substitutional potassium on an tungsten site in a-WSi2, site-averaged
functional: r²SCAN
remark: not checked against measurements; a learned potential made the glass; some hops differ from the host atom's; only 1 site gave a value; sites were chosen for an easy hop of the host's atom
activation energy of the vacancy hop relative to W's own (barrier difference less binding): -4.00 eV

H abstraction step Rh(N,N′-dimethylacetamidinate)(CO)2* → Rh(CH3NC(CH3)NCH2)(CO)2* + H* on rhodium(111) at an B precoverage of 23.5 nm⁻², 1.57 nm² cell, Me-amd: N,N'-dimethylacetamidinate
functional: r²SCAN+rVV10//rev-vdW-DF2
remark: the same calculation in rev-vdW-DF2 missed its lab check on clean surfaces' barriers; the layer has a lower arrangement that the search missed; the surface itself rearranges; the search may have missed a lower arrangement of the layer; the slab's lower magnetic state isn't used
energy of the transition state relative to the gas-phase reactant: -2.64 eV

HfO2 (space group Pca21), N on O's site next to Sc on Hf's site, charge +3, at a 3-fold site of O, C1 symmetry, local vibrational mode: the highest of 2
functional: r²SCAN
remark: its lab check passed, but had no case like this
isotope shift of the harmonic wavenumber (¹⁵N in place of ¹⁴N at the defect's N): -22.9 cm-1

amorphous GaZnO_x (Ga/Zn = 1/5), Zn atom (bonded to 4 O; 3.91 Å from the defect) (the higher in shift of 2 such) at an O vacancy holding two H (charge +2; as one H on metal and a hydroxyl; the missing O was bonded to 4 Zn; nearest metals Zn at 1.9 Å, Zn at 2.0 Å, Zn at 2.4 Å, Zn at 2.7 Å and Zn at 3.5 Å)
functional: r²SCAN
remark: not checked against measurements; a learned potential made the glass; without the cell's charged background, about 0.2 eV higher per unit of positive charge; with the core hole its sign may differ
initial-state Zn 1s binding-energy shift (relative to its element's mean in the defect-free film): 0.02 eV
initial-state Zn 1s binding-energy shift (relative to the same atom without the defect): 0.14 eV

H-covered C(110) diamond, reaction H(g) + H* → H2(g) (abstraction by a radical) at a surface C atom, surface cell area 1.07 nm²
functional: r²SCAN+rVV10
remark: this method missed its lab check on barriers
activation barrier (from the adsorbed state): 0.03 eV
transition-state energy (relative to the separated reactants): -0.09 eV
reverse barrier (from the adsorbed products): 0.47 eV
overall barrier (largest rise from any state to a later one, desorption included): 0.09 eV

β-Ga2O3 (space group C2/m), Rh on Ga's site, octahedral Ga site, neutral, 1e20 defects/cm³
functional: r²SCAN + T-matrix and Boltzmann transport
remark: this method missed its lab check; the longest shear waves are probably too slow
mean phonon-defect scattering rate from the mass change alone (1 THz): 0.019 ns⁻¹

amorphous GaZnO_x (Ga/Zn = 1/1), O atom (bonded to 2 Ga and 1 Zn; 2.37 Å from the defect) at an O vacancy (charge +2; the missing O was bonded to 2 Ga and 1 Zn; nearest metals Ga at 1.8 Å, Zn at 2.5 Å, Ga at 2.6 Å, Ga at 2.7 Å and Ga at 3.4 Å)
functional: LAK on r²SCAN geometries
remark: such values missed their lab check; a learned potential made the glass; includes a lasting rearrangement of the glass
quadrupole coupling C_Q of ¹⁷O: 4.76 MHz

N loss from adsorbed MoN(PF3) to give Mo(PF3)* and N* on β-Mo2N(001) with Mo/N termination
functional: rev-vdW-DF2
remark: this method puts whole depositions too far uphill; a ligand is bound by another atom than usual
reaction energy (each species adsorbed separately): 0.07 eV

reaction HCOOH* → HCO* + OH* on Ru(0001) precovered with 1.3 dmbd per nm², 1.59 nm² cell, dmbd: 2,3-dimethylbutadiene
functional: rev-vdW-DF2
remark: not checked against measurements; an adsorbed state may be short-lived
reaction energy (each species adsorbed separately): -0.41 eV

amorphous InGaO_x (In/Ga = 1/5), Ga atom (bonded to 4 O; 3.69 Å from the defect) at an O vacancy (charge 0; the missing O was bonded to 3 Ga; nearest metals Ga at 1.4 Å, Ga at 1.7 Å, Ga at 2.8 Å, Ga at 3.1 Å and Ga at 3.3 Å)
functional: HSE06 on r²SCAN geometries
remark: such values missed their lab check; a learned potential made the glass; includes a lasting rearrangement of the glass
quadrupole coupling C_Q of ⁷¹Ga: 14.4 MHz

bare MgO(100), surface Mg atom (bonded to H and 5 O; level with the adsorbate-free surface's top heavy atom; one of 2 alike) beside intact adsorbed SiH3(NMe2), coverage 0.71 per nm²
functional: r²SCAN ΔSCF on r²SCAN+rVV10 geometries
remark: its lab check passed, but had no case like this; its calibration, in a metal, may not carry over
core-level Mg 2p3/2 binding energy (from the vacuum level of the adsorbate-free surface, calibrated to one measured line): 53.68 eV

clean germanium (001) surface with a 2×1 reconstruction, reaction Si2Cl6(g) → Si2Cl5* + Cl* (dissociative adsorption; the two halves go to facing atoms of two dimer rows) at whichever two nearby dimer atoms give the lowest path (bare Ge and bare Ge), surface cell area 2.56 nm²
functional: transition-state theory on HSE06-D3(BJ)//r²SCAN+rVV10
remark: r2SCAN+rVV10 missed its lab check on barriers
log10 of the rate of crossing the barrier in s⁻¹ (from the gas at 1 Torr, per free site, 500 °C): 4.4
log10 of the rate constant of crossing the barrier in s⁻¹ (from the start of the path, 300 °C): 10.8
log10 of the rate constant of crossing the barrier in s⁻¹ (from the start of the path, 400 °C): 11.0
log10 of the rate constant of crossing the barrier in s⁻¹ (from the start of the path, 500 °C): 11.2

gas-phase dissociation SeCl(OSiMe3)⁻ → Se(OSiMe3) + Cl⁻
functional: ωB97M-V//ωB97X-D3(BJ)
remark: not checked against measurements
dissociation energy at 0 K: 0.87 eV

OsAl (space group Pm-3m), K migration by the vacancy mechanism, on Al's site, paired with a vacancy of Al, rich limits set by the pure elements or spontaneous vacancies, ignoring other compounds
functional: RPBE on r²SCAN geometries
remark: the same calculation in r2SCAN missed its lab check; diffusion in real samples may be far faster
activation energy of diffusion with equilibrium vacancies (Os-rich): 3.92 eV
activation energy of diffusion with equilibrium vacancies (Al-rich): 4.65 eV

rutile TiO2 (space group P4_2/mnm, #136), Au incorporated on the Ti sublattice, magnetic moment 1 μB in charge state 0 and 0 μB in charge state -1, metastable configuration in charge states 0 and -1
functional: HISS
remark: one charge is never the lowest (negative U); depends on the cell's size; a lower state was found; such values missed their lab check
vertical emission energy if radiative (electron capture at charge 0): 1.02 eV
vertical photoionization energy (electron release from charge -1): 3.47 eV

a-InGaZnO4, O atom (neighbours In at 2.11 Å (which has 6 O), In at 2.11 Å (5 O), In at 2.15 Å (6 O); 2.52 Å from the defect) at an O vacancy holding one H (charge -1; as H on metal; the missing O was bonded to 2 In and 2 Zn; nearest metals Zn at 1.8 Å, Zn at 2.0 Å, In at 2.1 Å, In at 2.6 Å and Zn at 3.8 Å)
functional: r²SCAN ΔSCF
remark: not checked against measurements; a learned potential made the glass; it may ionize in a larger cell; metals trap two of the electrons, and in HSE06 such forms are almost never as stable as charge +1; without the cell's charged background, about 0.2 eV higher per unit of positive charge
core-level O 1s binding-energy shift (relative to its element's mean in the defect-free film): -0.98 eV

the reaction AlH(acac)* → Al(acac)* + H* on Al/Cu-terminated η2-CuAl(001) (axes b < c < a), acac: acetylacetonate
functional: RPBE//rev-vdW-DF2
activation barrier from the adsorbed reactant: 1.20 eV

initially bare W(110), after adding 14.2 O per nm², one impact of a neutral 15 eV Ar atom, incident along the normal, aimed at a point 0.1 Å from the highest atom, which is O, on a line that passes 0.11 Å from O 1.2 Å above the top and 1.60 Å from W at the top, slab at 0 K, depths below the host's highest atom, negative above it
functional: r²SCAN molecular dynamics
remark: one trajectory, not a mean
gain in potential energy (at 91.1 fs): 8.54 eV
gain in potential energy (at 105.8 fs): 7.62 eV
gain in potential energy (at 120.4 fs): 6.72 eV
gain in potential energy (at 162 fs): 6.76 eV
gain in potential energy (at 327.2 fs): 4.96 eV

amorphous C96H54 (a-C:H, [H] = 36 at.%), reaction C-C + HBr → C-Br + H-C of one molecule with one C-C bond, at one typical 1.57 Å bond, attacked C bonded to 1 H and 3 C, leaving C bonded to 4 C at 98°, 104° and 121° to the bond
functional: r²SCAN+rVV10
remark: the glass is a bond-switching model; the highest of 2 saddles; the product is barely a minimum
theoretical gap of the cell at Γ (at the transition state): 1.57 eV

hexagonal La2O3 (space group P-3m1, #164), Sb incorporated on the La sublattice, overall spin moment 0 μB when the defect charge is +2, 1 μB when it is +1, metastable arrangement when it is +1
functional: HISS
remark: one charge is never the lowest (negative U); one vibration describes it poorly; such barriers missed their lab check, and real ones can be far lower
classical capture barrier from the configuration-coordinate curves (electron capture at charge +2): 0.01 eV
Marcus capture barrier (electron capture at charge +2): 0.02 eV

α-Al2O3 (space group R-3c, #167), Y–vacancy complex (Y_Al–V_O), charge -1, spin 1/2, about C1 symmetry, nucleus: Y with 7 O at 2.12 to 2.99 Å, part of the defect and with the most spin
functional: DD-PBE0 on HSE06 geometries
remark: hardly checked against measurements for such a metal; the orbital term is left out, and may be large; the isotropic part lacks core polarization
isotropic ⁸⁹Y hyperfine coupling a: -10.1 MHz
axial ⁸⁹Y hyperfine coupling b (A∥ = a + 2b): -8.57 MHz

fluorinated bixbyite In2O3(111), with 10.1 F per nm², recoil ejection of F from the surface, PKA: F with 2 F–In bonds to the surface, depth from topmost atom: 0.39 Å, E_PKA = 5.52 eV, direction: outward normal, cell: 1.78 nm², temperature: 0 K, one trajectory
functional: r²SCAN molecular dynamics
force pulling the F back (at 7.39 fs): 2.58 eV/Å
force pulling the F back (at 15.84 fs): 2.56 eV/Å
force pulling the F back (at 24.3 fs): 1.99 eV/Å
force pulling the F back (at 36.74 fs): 1.09 eV/Å
force pulling the F back (at 51.71 fs): 0.61 eV/Å
force pulling the F back (at 68.7 fs): 0.24 eV/Å

reaction NiH(tmeda)Cl* → Ni(tmeda)Cl* + H* on Al-terminated NiAl(100), tmeda: tetramethylethylenediamine
functional: harmonic transition-state theory on optB88-vdW//rev-vdW-DF2
remark: the same calculation in rev-vdW-DF2 missed its lab check on barriers
log10 of the forward rate constant in s⁻¹ (200 °C): 8.7
log10 of the forward rate constant in s⁻¹ (300 °C): 9.5
log10 of the forward rate constant in s⁻¹ (400 °C): 10.1
log10 of the backward rate constant in s⁻¹ (300 °C, per site at unit coverages): 9.6

C vacancy near the SiO2/4H-SiC interface on the polar faces (model 3), 1.2 Å from the SiO2/4H-SiC(0001) interface (Si face, interface 1), on the SiC side, site bonded to 4 Si
functional: HSE06
remark: one site in one model; the defect moves or rebonds away from this site; this method missed its lab check
isotropic Si-29 hyperfine coupling of the atom with the most spin (charge state +1): -341.3 MHz